r2SCAN on HSE06 geometries predicts that C incorporated on the Si sublattice (CSi) in beta-Si₃N₄ (charge -3, spin 1/2, about C1 symmetry, nucleus: N with 1 C at 1.45 Å and 2 Si at 1.74 Å, 1.45 Å from the atom with the most spin) (remark: this charge is never the stable one; in a test radical the isotropic part was over 25% off the all-electron value) has an isotropic ¹⁴N hfcc of 1.55 MHz and a nitrogen-14 anisotropic hyperfine parameter (A∥ − a)/2 of 3.61 MHz.